{"compound": "Sb2SeTe2", "space_group": "Cm", "system": "sheet, 1 layer", "method": "LDA", "remark": "doubtful", "conduction band minimum below the vacuum level [eV]": 4.73}
{"compound": "Hf1 O2", "system": "film with its surfaces parallel to the (100) planes, about 8 Å thick", "method": "PBE", "conduction band minimum below the vacuum level [eV]": 3.03}
{"compound": "Cu2InAlO4", "space_group": "C2/m", "system": "(010) surface, 6.1 Å film", "method": "PBEsol", "conduction band minimum below the vacuum level [eV]": 4.26}
{"compound": "Al1 As1 Ga2 P2(11-20)", "space_group": "P3m1, #156", "system": "4.0 Å film", "method": "PBE", "conduction band minimum below the vacuum level [eV]": 3.67}